{"formula": "low-density non-crystalline InGaZnO4 (mass density 5.53 g/cm³)", "case": "O atom (bonded to 2 In and 1 Zn; 3.57 Å from the defect) at an O vacancy holding two H (charge +2; as one H on metal and a hydroxyl; the missing O was bonded to 1 In and 2 Ga; nearest metals Ga at 1.7 Å, In at 2.2 Å, Ga at 2.5 Å, Zn at 3.0 Å and Ga at 3.5 Å)", "xc": "LAK on r²SCAN geometries", "remark": "such values missed their lab check; a learned potential made the glass", "quadrupole coupling C_Q of ¹⁷O [MHz]": 5.58}